Task: estimate the r²SCAN on r²SCAN+rVV10 geometries result for a C atom (bonded to H, O and 2 C) of intact adsorbed AlMe2(OiPr) on surface-fluorinated ($\bar{1}$11)-oriented monoclinic HfO$_2$ (fluorine areal density 18.3 nm⁻²) (coverage = 0.76/nm2) (remark: the surface is metastable, as it has a lower form; a bond of the surface opens).
Answer: Bader charge of C (ground state) 0.43 e, Bader charge of C (with the core hole, counting its charge) -0.61 e and adsorbate's gain of Bader electrons with the core hole (which overstates the charge transfer) 0.13

Task: estimate the r²SCAN on r²SCAN+rVV10 geometries result for a C atom (in C4H10Ga; bonded to 3 H and C; one of 2 alike) of reacted GaEt3 (split into C4H10Ga (on O) and C2H5CuO (with CuO from the slab, with no bond to the surface)) on clean Cu$_2$O(111) surface (coverage = 0.81/nm2) (remark: another termination may be more stable; the surface is metastable, as it has a lower form; includes a rearrangement of the slab; other products may be lower).
Answer: Bader charge of C (ground state) 0.01 e, Bader charge of C (with the core hole, counting its charge) -1.11 e, adsorbate's gain of Bader electrons with the core hole (which overstates the charge transfer) 0.13 and range of the initial-state C 1s shifts over the like atoms (highest less lowest) 0.12 eV

Task: estimate the r²SCAN on r²SCAN+rVV10 geometries result for a C atom (in C2H6N; bonded to 3 H and N; one of 2 alike) of reacted ZrCp(NMe2)3 (split into C9H17N2Zr (on Si and Ti) and C2H6N (on Ti)) on pristine C54 TiSi$_2$(001) (coverage = 0.64/nm2) (remark: the thin slab distorts; the surface is metastable, as it has a lower form; other products may be lower).
Answer: Bader charge of C (ground state) 0.32 e, Bader charge of C (with the core hole, counting its charge) -0.79 e, adsorbate's gain of Bader electrons with the core hole (which overstates the charge transfer) 0.54 and range of the initial-state C 1s shifts over the like atoms (highest less lowest) 0.20 eV

Q: What does r²SCAN on r²SCAN+rVV10 geometries give for a C atom (bonded to 3 H and N) of intact adsorbed HNEtMe on pristine (0001) facet of α-phase Al$_2$O$_3$ (coverage = 0.73/nm2)?
A: The Bader charge of C (ground state) is 0.24 e, the Bader charge of C (with the core hole, counting its charge) is -0.80 e and the adsorbate's gain of Bader electrons with the core hole (which overstates the charge transfer) is 0.08.

Q: What does r²SCAN on r²SCAN+rVV10 geometries give for a C atom (in C3H9Si; bonded to 3 H and Si; one of 3 alike) of reacted SiMe3(NHSiMe3) (split into C3H9Si (on Si) and C3H10NSi (on Si)) on bare NiSi(010), in the setting Pnma, whose b is the shortest axis (coverage 0.44 per nm²) (remark: the thin slab distorts; the surface is metastable, as it has a lower form; other products may be lower)?
A: The Bader charge of C (ground state) is -0.76 e, the Bader charge of C (with the core hole, counting its charge) is -1.40 e, the adsorbate's gain of Bader electrons with the core hole (which overstates the charge transfer) is 0.72 and the range of the initial-state C 1s shifts over the like atoms (highest less lowest) is 0.13 eV.

Q: What does r²SCAN on r²SCAN+rVV10 geometries give for a C atom (bonded to 3 H and N; one of 2 alike) of intact adsorbed 1,3-dimethylimidazol-2-ylidene on clean Co(0001) (coverage = 1.19/nm2) (remark: the hole is probably overscreened in this small cell)?
A: The Bader charge of C (with the core hole, counting its charge) is -0.77 e and the adsorbate's gain of Bader electrons with the core hole (which overstates the charge transfer) is 0.51.

Task: estimate the r²SCAN on r²SCAN+rVV10 geometries result for a C atom (bonded to 3 H and O) of intact adsorbed MeOH on chlorinated rutile TiO2(110), with 2.6 terminal Cl and 2.6 bridging Cl per nm² (coverage 0.87 per nm²).
Answer: Bader charge of C (ground state) 0.45 e, Bader charge of C (with the core hole, counting its charge) -0.60 e and adsorbate's gain of Bader electrons with the core hole (which overstates the charge transfer) 0.17

Q: What does r²SCAN on r²SCAN+rVV10 geometries give for a C atom (bonded to 3 H and Si; one of 2 alike) of intact adsorbed SiMe3(NMe2) on AlN(0001), with three F for every four top Al atoms (coverage 1.00 per nm²) (remark: the slab has an unscreened polarization field; a bond of the surface opens)?
A: The Bader charge of C (ground state) is -0.74 e, the Bader charge of C (with the core hole, counting its charge) is -1.39 e, the adsorbate's gain of Bader electrons with the core hole (which overstates the charge transfer) is 0.11 and the range of the initial-state C 1s shifts over the like atoms (highest less lowest) is 0.10 eV.

Q: What does r²SCAN on r²SCAN+rVV10 geometries give for a C atom (in C9H15Pt; bonded to 3 H and Pt; 4.4 Å above the adsorbate-free surface's top heavy atom; one of 2 alike) of the adsorbed product of the step Pt(MeCp)Me3 → C9H15Pt* + H* (Pt(MeCp)Me3 dissociates at a C-H bond of the ring's methyl) on Pt(111) with one fcc-bound O atom per four top-layer Pt atoms (2×2 periodicity) (coverage = 0.94/nm2) (remark: the program warned about the relaxation's electronic state; the product may have lower forms)?
A: The Bader charge of C (ground state) is -0.10 e and the range of the initial-state C 1s shifts over the like atoms (highest less lowest) is 0.14 eV.

Q: What does r²SCAN on r²SCAN+rVV10 geometries give for a C atom (in C11H24HfN3; bonded to H, 2 C and Hf; one of 5 alike) of reacted HfCp(NMe2)3 (turned into C11H24HfN3 (with H from the slab, on O)) on Ge(100)-(2×1) with every dimer capped by one OH and one H, the OH groups aligned on one side of the row (coverage = 0.78/nm2) (remark: other products may be lower)?
A: The Bader charge of C (ground state) is -0.20 e, the Bader charge of C (with the core hole, counting its charge) is -1.27 e and the adsorbate's gain of Bader electrons with the core hole (which overstates the charge transfer) is 0.13.

Task: estimate the r²SCAN on r²SCAN+rVV10 geometries result for a C atom (bonded to O and Co, and to Rh of the surface; one of 4 alike) of intact adsorbed dicobalt hexacarbonyl tert-butylacetylene on clean Rh(111) (coverage = 1.01/nm2) (remark: partly dissociated, with a bond stretched by over 18%; at best metastable, as a reacted form is lower).
Answer: Bader charge of C (ground state) 0.84 e, Bader charge of C (with the core hole, counting its charge) 0.17 e, adsorbate's gain of Bader electrons with the core hole (which overstates the charge transfer) 1.03 and range of the initial-state C 1s shifts over the like atoms (highest less lowest) 0.19 eV

Q: What does r²SCAN on r²SCAN+rVV10 geometries give for a C atom (bonded to H and 2 C, and to Ru of the surface; C-C 1.44 to 1.45 Å, C-surface Ru 2.42 Å) of intact adsorbed Mo(C6H6)2 on clean Ru(0001) (coverage = 0.99/nm2) (remark: partly dissociated, with a bond stretched by over 18%; at best metastable, as a reacted form is lower)?
A: The Bader charge of C (ground state) is -0.19 e, the Bader charge of C (with the core hole, counting its charge) is -1.20 e and the adsorbate's gain of Bader electrons with the core hole (which overstates the charge transfer) is 0.89.

Task: estimate the r2SCAN result for B on Si's site next to Sc on Si's site in 4H-SiC (space group P63mc) (4H polytype, charge 0, on the Si site with 4 C at 1.88 to 1.89 Å, atom: C with 1 B at 1.61 Å, 1 C at 1.84 Å, 2 Si at 1.99 to 2.00 Å and 1 Sc at 2.34 Å, 1.6 Å from the defect).
Answer: Bader charge of C (ground state) -1.97 e and change in the Bader charge of C (from the perfect crystal) 0.76 e

Task: estimate the r²SCAN on r²SCAN+rVV10 geometries result for a C atom (in C2H8NSi; bonded to 3 H and N; one of 2 alike) of reacted SiH3(NMe2) (split into C2H8FNSi (with F from the slab, with no bond to the surface) and H (on Si)) on Si(100)-(2×1), with one F on each dimer atom (coverage 0.85 per nm²) (remark: other products may be lower).
Answer: Bader charge of C (ground state) 0.33 e, Bader charge of C (with the core hole, counting its charge) -0.73 e and adsorbate's gain of Bader electrons with the core hole (which overstates the charge transfer) 0.06

Q: What does r²SCAN on r²SCAN+rVV10 geometries give for a C atom (bonded to 2 H, O and C; one of 4 alike) of intact adsorbed Si(OEt)4 on dried non-crystalline SiO$_2$ with strained, surface-exposed Si and free OH at an areal density of 1.4 nm⁻² (coverage = 0.69/nm2) (remark: one small patch, and a learned potential made the glass; the surface is metastable, as it has a lower form; at best metastable, as a reacted form is lower)?
A: The Bader charge of C (ground state) is 0.49 e, the Bader charge of C (with the core hole, counting its charge) is -0.58 e, the adsorbate's gain of Bader electrons with the core hole (which overstates the charge transfer) is 0.07 and the range of the initial-state C 1s shifts over the like atoms (highest less lowest) is 0.43 eV.

Task: estimate the r²SCAN on r²SCAN+rVV10 geometries result for a C atom (bonded to H and 2 C; one of 5 alike) of intact adsorbed aniline on pristine β-Si$_3$N$_4$(10$\bar{1}$0) (coverage = 0.76/nm2) (remark: at best metastable, as a reacted form is lower; a bond of the surface opens; less sure, as electrons probably drifted into a level that the hole pulls down).
Answer: Bader charge of C (with the core hole, counting its charge) -1.24 e and adsorbate's gain of Bader electrons with the core hole (which overstates the charge transfer) 0.24